Computed values

When Cu at the coincidence interface of Mo(110) with Ti-terminated TiN(111) (substituting on the most open Mo site, one solute atom per 0.98 nm², matched at 14:13 surface cells, rotated by 0.8°, TiN strained by 0.2% and -2.7%) is calculated with r²SCAN (remark: not checked against measurements; an idealized interface, with no sites tried inside the TiN), the dopant or impurity segregation energy, bulk Mo substitutional site as zero (negative if trapped) is -0.18 eV.

When N_O in amorphous In-Ga-Zn-O (In:Ga:Zn = 1:1:2) (mean over 3 sites with 1 In + 1 Ga + 2 Zn around the replaced O) is calculated with HSE06 (remark: a learned potential made the glass; not checked against measurements, and a related check on crystals missed; the RPA puts such levels lower in energy), the transition level ε(+/-) measured down from the CBM is 1.28 eV.

When an In atom (neighbours O at 2.06, 2.13, 2.14, 2.19, 2.26 and 2.53 Å; nearest metal Ga at 3.07 Å; 4.97 Å from the defect) at an O vacancy holding one H (charge 0; as H on metal; the missing O was bonded to 2 In and 2 Ga; nearest metals In at 1.7 Å, Zn at 1.8 Å, Ga at 2.2 Å, Ga at 3.2 Å and Ga at 3.6 Å) in amorphous In-Ga-Zn-O (In:Ga:Zn = 2:3:1) is calculated with LAK on r2SCAN geometries (remark: not checked against measurements; a learned potential made the glass; it may ionize in a larger cell; the isotropic part lacks core polarization; this form is never the stable one in HSE06), the isotropic hyperfine parameter a for In-115 is 84.0 MHz, the principal value of A(¹¹⁵In) with the smallest magnitude is 82.0 MHz, the intermediate-magnitude principal value of the ¹¹⁵In hyperfine tensor is 83.0 MHz and the ¹¹⁵In A-tensor principal value (largest by absolute value) is 87.0 MHz.

When F on O's site in monoclinic ZrO2 [P21/c] (charge 0, spin 1/2, on the O site with 3 Zr at a mean 2.09 Å, about C1 symmetry, nucleus: Zr with 7 O at 2.06 to 2.25 Å, 3.41 Å from the atom with the most spin) is calculated with DD-PBE0 on HSE06 geometries (remark: hardly checked against measurements for such a metal; much of the isotropic part may be the PAW potential's error; the isotropic part is numerically unsure by about 3 MHz; the orbital term is left out, and may be large; the isotropic part lacks core polarization), the isotropic ⁹¹Zr HFCC is -5.83 MHz.

When a Zn atom (bonded to 4 O; 3.06 Å from the defect) at an O vacancy holding two H (charge +2; as one H on metal and a hydroxyl; the missing O was bonded to 1 In and 3 Zn; nearest metals Zn at 1.9 Å, Zn at 2.2 Å, In at 2.3 Å, Zn at 2.8 Å and Zn at 3.1 Å) in amorphous indium zinc oxide with an atomic In:Zn ratio of 1:5 is calculated with LAK on r2SCAN geometries (remark: such values missed their lab check; a learned potential made the glass), the ⁶⁷Zn quadrupolar coupling constant C_Q is 19.1 MHz.

When a Ga dangling bond (backed by three N) near the interface of SiO2 on GaN(1-100) (0.7 Å into the GaN from interface 2, total charge 0, reaction: Ga• + H2 → Ga-H + H) is calculated with RPBE (remark: one path at one site in one model; the end was held apart, and is no minimum; not checked against measurements), the ΔE = E$_{final}$ − E$_{initial}$ is 1.47 eV.

We ran PBE0-D3(BJ) on the gas-phase reaction Co(nacnac)3 → Co(nacnac)2 + nacnac (nacnac: N,N'-dimethyl-2,4-pentanediiminato) and found that its length of the Co-N bond to the dissociating ligand before dissociation is 1.998 angstrom, its Wiberg-Mayer bond order to the leaving group (total) is 0.81, its Q$_{Bader}$(L), L = leaving ligand, reactant geometry is -0.47 e and its non-ZPE-corrected dissociation energy to fragments in their unrelaxed geometries is 316 kJ mol⁻¹.

We ran PBE0-D3(BJ)//ωB97X-D3(BJ) on the product complex of the gas-phase ligand exchange Al(CH3CH(CH3)O)(CH3)2 + AlH3 → AlH(CH3CH(CH3)O)(CH3) + AlH2(CH3) (singlet state) (remark: not checked against measurements) and found that its enthalpy relative to the separated reactants at 298 K is -196.4 kJ mol⁻¹.

When a single ruthenium adatom on ruthenium (0001) with bismuth on a quarter of the top-layer lattice sites is calculated with PBEsol (remark: not checked against measurements; the search for paths was incomplete; a lower route may have been missed; the clean slab's structure differs between functionals; the added element's arrangement is assumed), the hopping barrier along the easiest diffusion direction is 1.027 eV and the surface exchange barrier is 0.775 eV.

When gaseous IF5 (name: iodine pentafluoride) is calculated with r2SCAN-D4//ωB97X-D3(BJ) (remark: not checked against measurements), the vertical ionization potential is 12.67 eV, the adiabatic IE is 12.34 eV, the E(neutral) − E(anion) with both at the neutral equilibrium geometry is 0.51 eV, the adiabatic electron affinity is 2.61 eV and the negative-ion vertical detachment energy is 4.10 eV.

When a C atom (bonded to 3 H and Si; one of 2 alike) of intact adsorbed SiMe2(NMe2)2 on hydroxylated ($\bar{1}$11) surface of monoclinic HfO$_{2}$ with 2.3 terminal and 2.3 bridging OH groups per nm² (at a coverage of 0.76/nm²) is calculated with PBEsol ΔSCF on r2SCAN+rVV10 geometries (remark: not checked against measurements), the ΔBE(C 1s) relative to C bonded to 3 H and 1 Si in Me2Si(NMe2)2(g) is -0.19 eV.

When an inhibitor layer of imidazole (bound by imidazole → C3H3N2* + ½ H2) on bare W(110) (1.48 nm² cell) is calculated with r2SCAN+rVV10 (remark: this method missed its lab check on layers' densities and losses), the reaction energy per molecule for raising the grafting density from 0 to 0.7 nm⁻² is -2.39 eV, the reaction energy per molecule for raising the grafting density from 0.7 to 1.3 nm⁻² is -2.37 eV, the reaction energy per molecule for raising the grafting density from 1.3 to 2 nm⁻² is -2.32 eV, the reaction energy per molecule for raising the grafting density from 2 to 2.7 nm⁻² is -2.29 eV, the reaction energy per molecule for raising the grafting density from 2.7 to 3.4 nm⁻² is -1.92 eV and the reaction energy per molecule for raising the grafting density from 3.4 to 4 nm⁻² is -1.75 eV.